DFT results

Q: What does r2SCAN give for the (001) surface of BiTaO4 (space group P-1) (ending in O over Bi, O, O, Ta and O)?
A: The outer atoms move out from slab middle (O) is -0.15 Å.

Q: What does r2SCAN give for the (210) surface plane of orthorhombic Ru2P (space group Pnma) (RuP termination above Ru)?
A: The outer atoms move out from slab middle (Ru) is -0.32 Å and the outer atoms move out from slab middle (P) is -0.10 Å.

Q: What does r2SCAN+rVV10 give for the (010) surface plane of tellurite (TeO2) (O termination above Te, O and O)?
A: The outer atoms move out from slab middle (O) is -0.10 Å.

Task: estimate the r2SCAN result for the (012) surface plane of monoclinic SrNb2O6 (2 O termination above SrO2).
Answer: outer atoms move out from slab middle (O) 0.04 Å

Q: What does r2SCAN+rVV10 give for the (100) surface plane of monoclinic MnTe2S6 (space group C2/m) (S termination above Te)?
A: The outer atoms move out from slab middle (S) is -0.09 Å.

Q: What does r2SCAN give for the (001) surface of Cu2MgO3 (space group Pmmn) (ending in Mg over O and 2 Cu)?
A: The outer atoms move out from slab middle (Mg) is -0.27 Å.

Task: estimate the r2SCAN result for the (001) surface of Ba3IrO6 (space group C2/m) (ending in half a plane of Ba over O).
Answer: outer atoms move out from slab middle (Ba) -0.07 Å

Q: What does r2SCAN give for the (101) surface plane of tetragonal LaMnSiN (space group P4/nmm) (La termination above Mn)?
A: The outer atoms move out from slab middle (La) is -0.19 Å.

Task: estimate the r2SCAN+rVV10 result for the (10-1) surface plane of monoclinic KNdGeS4 (space group P21) (Nd termination above S).
Answer: outer atoms move out from slab middle (Nd) -0.42 Å

Q: What does r2SCAN give for the (013) surface plane of orthorhombic Mg6Ge2Si (space group Immm) (3 Mg termination above Ge2Si)?
A: The outer atoms move out from slab middle (Mg) is -0.18 Å.

Q: What does r2SCAN give for the (0001) surface of Er2Rh3Si (space group R-3m) (ending in half a plane of Si over Er)?
A: The outer atoms move out from slab middle (Si) is -0.17 Å.

Q: What does r2SCAN+rVV10 give for the (10-12) surface plane of hexagonal ZnTe (space group P6422) (ZnTe termination above ZnTe and ZnTe)?
A: The outer atoms move out from slab middle (Zn) is -0.98 Å and the outer atoms move out from slab middle (Te) is 0.24 Å.

Task: estimate the r2SCAN result for the (001) surface plane of orthorhombic Ba3Al2Sn2 (space group Immm) (Ba termination above Sn).
Answer: outer atoms move out from slab middle (Ba) -0.02 Å

Q: What does r2SCAN give for the (001) surface of Eu2W3O12 (space group C2/c) (ending in O over WO)?
A: The outer atoms move out from slab middle (O) is 0.06 Å.

Task: estimate the r2SCAN result for the (01-15) surface plane of delafossite CuScO2 (space group R-3m) (half a layer of Cu termination above ScO2).
Answer: outer atoms move out from slab middle (Cu) -0.85 Å

Task: estimate the r2SCAN+rVV10 result for the (001) surface plane of orthorhombic DySBr (space group Pmmn) (Br termination above Dy).
Answer: outer atoms move out from slab middle (Br) 0.02 Å

Task: estimate the r2SCAN+rVV10 result for the (100) surface plane of cubic ordered Mg0.125Cd0.875Te (space group F-43m) (half a layer of Cd termination above 4 Te).
Answer: outer atoms move out from slab middle (Cd) -1.51 Å

Task: estimate the r2SCAN result for the (001) surface of Fe3Al2Si4 (space group Cmcm) (ending in half a plane of FeSi2 over Fe).
Answer: outer atoms move out from slab middle (Fe) -0.18 Å and outer atoms move out from slab middle (Si) -0.26 Å

Q: What does r2SCAN+rVV10 give for the (100) surface plane of cubic Ba4O3 (space group P-43m) (half a layer of O termination above 2 Ba)?
A: The outer atoms move out from slab middle (O) is -2.57 Å.

Task: estimate the r2SCAN result for the (10-11) surface plane of trigonal BaMg2FeH8 (space group P-3m1) (half a layer of Ba termination above 2 H).
Answer: outer atoms move out from slab middle (Ba) -0.21 Å

Task: estimate the r2SCAN result for the (101) surface plane of orthorhombic Sc2Ge3 (space group Immm) (half a layer of Ge termination above Sc).
Answer: outer atoms move out from slab middle (Ge) -0.01 Å

Task: estimate the r2SCAN result for the (010) surface plane of monoclinic OsSbS (space group P21/c) (SbS termination above Os).
Answer: outer atoms move out from slab middle (S) 0.01 Å and outer atoms move out from slab middle (Sb) 0.11 Å

Q: What does r2SCAN give for the (100) surface plane of bcc Cs (half a layer of Cs termination above Cs)?
A: The outer atoms move out from slab middle (Cs) is -0.12 Å.

Q: What does r2SCAN give for the (10-10) surface plane of 6H-perovskite Ba3MgRu2O9 (Ba2O2 (out of Ba2Ru2O2) termination above 2 O, 2 Ru (out of Ba2Ru2O2) and 4 O)?
A: The outer atoms move out from slab middle (O) is -0.02 Å and the outer atoms move out from slab middle (Ba) is -0.23 Å.

Task: estimate the r2SCAN+rVV10 result for the (100) surface plane of monoclinic As2TeSe2 (space group C2/m) (Te termination above As).
Answer: outer atoms move out from slab middle (Te) 0.01 Å

Task: estimate the r2SCAN+rVV10 result for the (110) surface of GeSiS3 (space group P21/c) (ending in Ge over 2 S).
Answer: outer atoms move out from slab middle (Ge) 0.07 Å

Q: What does r2SCAN give for the (10-11) surface plane of rhombohedral Ta6Zn7 (space group R-3m) (half a layer of Zn termination above 2 Zn)?
A: The outer atoms move out from slab middle (Zn) is -0.20 Å.

Task: estimate the r2SCAN result for the (110) surface of W4Mo5 (space group I4/mmm) (ending in WMo2 over W2Mo).
Answer: outer atoms move out from slab middle (W) -0.09 Å and outer atoms move out from slab middle (Mo) -0.08 Å

Task: estimate the r2SCAN result for the (10-10) surface plane of hexagonal ZnMoN2 (space group P63mc) (ZnMoN2 termination above ZnMoN2).
Answer: outer atoms move out from slab middle (Zn) 0.62 Å and outer atoms move out from slab middle (Mo) -0.11 Å

Task: estimate the r2SCAN result for the (0001) surface plane of hexagonal LiSrP (space group P63/mmc) (half a layer of LiP termination above Sr).
Answer: outer atoms move out from slab middle (Li) 0.73 Å and outer atoms move out from slab middle (P) -0.32 Å

Q: What does r2SCAN give for the (111) surface plane of orthorhombic NbAu (space group Cmme) (Au termination above Nb)?
A: The outer atoms move out from slab middle (Au) is 0.02 Å.

Q: What does r2SCAN give for the (131) surface of Hf5NbC6 (space group C2/m) (ending in Hf5NbC6 over Hf5NbC6)?
A: The outer atoms move out from slab middle (C) is -0.01 Å, the outer atoms move out from slab middle (Hf) is -0.08 Å and the outer atoms move out from slab middle (Nb) is -0.19 Å.